HSE06 ΔSCF on r2SCAN+rVV10 geometries run on amorphous HfO2 with 6.7 OH per nm², surface Hf atom (bonded to 6 O, and to F of the adsorbate; 1.8 Å below the adsorbate-free surface's top heavy atom) beside intact adsorbed TiF4, coverage 0.84 per nm² (remark: its lab check passed, but had no case like this; one small patch, and a learned potential made the glass; partly dissociated, with a bond stretched by over 18%; its calibration, in a metal, may not carry over; a bond of the surface opens; less sure for a transition metal in a compound) finished: core-level Hf 4f7/2 binding energy (from the vacuum level of the adsorbate-free surface, calibrated to one measured line) = 21.24 eV
HSE06 ΔSCF on r2SCAN+rVV10 geometries run on a-InGaZnO₄ (6.9 OH/nm²), Hf atom (in C6H17HfN2O; bonded to O and 2 N, and to 3 O of the surface) of the adsorbed product of the step O-Hf(NEtMe)3* + H2O → O-Hf(NEtMe)2(OH)* + HNEtMe (earlier: Hf(NEtMe)4 binds at O-H and loses NEtMe as HNEtMe), surface concentration Γ = 0.86 nm⁻² (remark: its lab check passed, but had no case like this; one small patch, and a learned potential made the glass; the surface is metastable, as it has a lower form; its calibration, in a metal, may not carry over; the product may have lower forms; less sure for a transition metal in a compound) finished: core-level Hf 4f7/2 binding energy (from the vacuum level of the adsorbate-free surface, calibrated to one measured line) = 20.41 eV